DFT-PBEsol run on LaCoAl2 [Cmmm, no. 65] (remark: doubtful: it includes the strain energy of another functional's geometry) finished: ΔEf = -0.39 eV per atom
PBE+D3(BJ) run on ordered Hf0.5Zr0.5S2 [C2/m, no. 12] finished: ΔEf = -1.68 eV per atom
PBE+U run on Cd2Mn2Ta2O9 [P-3c1, no. 165] finished: ΔEf = -2.49 eV per atom
DFT-PBE run on Ge2SiN4 [I-42d, no. 122] finished: ΔEf = -0.31 eV per atom
MACE-MPA-0 (machine-learned potential) run on PbReO3 [P6_3mc, no. 186] (remark: doubtful: it relaxed to a cell whose proportions differ from the given one's by over 8%) finished: ΔEf = -1.31 eV per atom
DFT-PBEsol run on Ac3In [P6_3/mmc, no. 194] finished: ΔEf = -0.21 eV per atom
DFT-PBE run on Fe2RhNi [P4/mmm, no. 123] (remark: doubtful) finished: ΔEf = 0.01 eV per atom
DFT-PBEsol run on ordered Mg0.25Zn0.75O [Cc, no. 9] finished: ΔEf = -1.80 eV per atom
DFT-PBEsol run on Al5Co2MnPtNi [Pm, no. 6] finished: ΔEf = -0.62 eV per atom
DFT-PBEsol run on ordered Zr0.5Ti0.5N [R-3m, no. 166] finished: ΔEf = -1.91 eV per atom
PET-OMAD-S (machine-learned potential) run on Sc5AlN6 [Cm] finished: ΔEf = -1.82 eV per atom
DFT-PBE run on ordered NiSn0.25Si0.75 [R3, no. 146] finished: ΔEf = -0.23 eV per atom
PBE+rVV10L run on TaNbSSe3 [P3m1] (remark: doubtful: it includes the strain energy of another functional's geometry) finished: ΔEf = -0.88 eV per atom
MACE-MPA-0 (machine-learned potential) run on Cu2ZnSnO4 [I-4] finished: ΔEf = -1.06 eV per atom
DFT (LDA) run on PZT 50/50 [R3m, no. 160] (remark: doubtful: it includes the strain energy of another functional's geometry) finished: ΔEf = -2.72 eV per atom
WC run on Zr3Ti4N7 [C2/m, no. 12] finished: ΔEf = -2.15 eV per atom